Calculated properties

Calculations on the reaction CH3NH* → CH3N* + H* on Ru(0001) with rev-vdW-DF2 (remark: not checked against measurements) yield a reaction energy (each species adsorbed separately) of -0.87 eV.

With RPBE//r2SCAN+rVV10, we obtain for the reaction F* + SiF3* → SiF4 (ligand's removal by a reducing agent's fragment; following SiF4 → SiF3* + F*; the grafted Si is bonded to one Ir of the surface) on Ir(111) surface, no adsorbates or surface termination groups (A = 1.02 nm² per surface cell) (remark: not checked against measurements) a reaction energy (to the separated products) of -1.18 eV, a reaction energy (to the adsorbed products, before desorption) of -0.94 eV and a desorption energy of the gaseous product of -0.23 eV.

With rev-vdW-DF2, we obtain for the reaction HF* → F* + H* on Mo/N-terminated β-Mo2N(001) (remark: not checked against measurements) a reaction energy (each species adsorbed separately) of -1.42 eV.

With rev-vdW-DF2//r2SCAN+rVV10, we obtain for the reaction Ru(EtCp)2 → C14H17Ru* + H* (by C-H scission, on the surface's metal atoms; Ru(EtCp)2 = bis(ethylcyclopentadienyl)ruthenium) at a full inhibitor layer of butanal (bound by butanal → C4H7O* + ½ H2; 5.6 per nm²) on bare TiN(100) (1.78 nm² cell) (remark: not checked against measurements) a reaction energy (from the separated reactants to the adsorbed products) of 2.50 eV.